DFT results

Ni$_{7}$Fe$_{10}$TiO$_{24}$ (C2/m)
functional: r²SCAN
shear modulus: 77 GPa
Young's modulus: 205 GPa

Li$_{2}$ScGa (F-43m)
functional: r²SCAN
shear modulus: 36 GPa
Young's modulus: 86 GPa

Ti$_{4}$Ni$_{2}$C (Fd-3m)
functional: r²SCAN
shear modulus: 90 GPa
Young's modulus: 233 GPa

Rb$_{2}$SrMn$_{4}$P$_{4}$ (I4/mmm)
functional: r²SCAN+rVV10
shear modulus: 23 GPa
Young's modulus: 55 GPa

Ac$_{2}$FeAlO$_{6}$ (P4/mbm)
functional: r²SCAN+U
shear modulus: 107 GPa
Young's modulus: 271 GPa

Cr$_{5}$Si$_{3}$ (I4/mcm), spin-paired calculation
functional: r²SCAN
shear modulus: 147 GPa
Young's modulus: 369 GPa

Sc$_{2}$Co$_{3}$Si (P6$_{3}$/mmc)
functional: GGA-PBEsol
shear modulus: 88 GPa
Young's modulus: 225 GPa

CsKP$_{2}$ (P2$_{1}$2$_{1}$2$_{1}$)
functional: r²SCAN+rVV10
shear modulus: 6 GPa
Young's modulus: 16 GPa